DFT results

formula  space group  system  theory  remark  result
HfRuIrIn  F-43m, cubic  -  DFT-r2SCAN  -  density of states within about 0.2 eV of the Fermi level 0.110 states/eV per atom
VRu2Si  Fm-3m, cubic  -  DFT (LDA)  not the ground state  density of states within about 0.2 eV of the Fermi level 1.130 states/eV per atom; mean Fermi velocity 1.912 10⁵ m/s; spin polarisation near the Fermi level 26.52 %; largest spin moment on one atom 0.335 μB
TiSnS2Te2  P3m1  -  r2SCAN+D3(BJ)  -  density of states within about 0.2 eV of the Fermi level 0.285 states/eV per atom
TaCo3S4  P-43m  -  DFT-PBEsol  not the ground state; doubtful: the run may have ended in a false, metastable or unconverged electronic or spin state  density of states within about 0.2 eV of the Fermi level 0.930 states/eV per atom; spin polarisation near the Fermi level -46.70 %; shear modulus (Hill average) 22.53 GPa; Young's modulus (Hill average) 55.68 GPa; elastic constant C11 94.43 GPa; elastic constant C12 5.43 GPa
HfTa3Rh4  Cm, monoclinic  biaxially strained by -0.8% in the (001) plane  DFT-r2SCAN  -  density of states within about 0.2 eV of the Fermi level 0.731 states/eV per atom
W2IrRh  Pmm2, orthorhombic  -  DFT-PBEsol  -  density of states within about 0.2 eV of the Fermi level 0.664 states/eV per atom; mean Fermi velocity 5.445 10⁵ m/s; shear modulus (Hill average) 183.6 GPa; Young's modulus (Hill average) 467.2 GPa; Drude plasma energy (mean over directions) 6.535 eV; resistivity times mean free path, ρλ (mean over directions) 7.364 10⁻¹⁶ Ω m²
Ta2WCo  Fm-3m  on the lattice of Ta2WRu  AM05  -  density of states within about 0.2 eV of the Fermi level 0.736 states/eV per atom; mean Fermi velocity 3.431 10⁵ m/s; spin polarisation near the Fermi level 32.31 %; largest spin moment on one atom 0.970 μB
TiTaCr4  F-43m  -  optB88-vdW  -  density of states within about 0.2 eV of the Fermi level 0.683 states/eV per atom
Zr3SeTe5  P3m1  -1.6% biaxial strain in the (0001) plane  mBEEF  -  density of states within about 0.2 eV of the Fermi level 0.238 states/eV per atom
MgTiGa2  P4/mmm, tetragonal  under uniaxial strain of +0.8% in the [001] direction  DFT-HSE06  -  density of states within about 0.2 eV of the Fermi level 0.278 states/eV per atom; mean Fermi velocity 6.926 10⁵ m/s; energy relative to the unstrained cell 0.476 meV/atom; uniaxial stress, positive in tension 1.136 GPa
Ta3Sn  Pm-3n, cubic  -3.6% equibiaxial strain in (001), other strain components zero  vdW-DF3-opt1  -  density of states within about 0.2 eV of the Fermi level 1.093 states/eV per atom; energy relative to the unstrained cell 70.86 meV/atom; mean in-plane stress, positive in tension -19.12 GPa
MgLaAgAu  R3m, rhombohedral  -  N12  -  density of states within about 0.2 eV of the Fermi level 0.758 states/eV per atom; mean Fermi velocity 4.645 10⁵ m/s